Computed values

Calculations on a 2D form of SbTeBr [P3m1, no. 156] (2 layers) with DFT-LDA (remark: doubtful) yield an electron affinity of 5.62 eV.